Simulation summary

tetragonal IrV, Ga at the Ir position (Ga(Ir)), with 25% gallium by r²SCAN+SOC → N(E) within ~0.4 eV of EF 0.884 states/eV per atom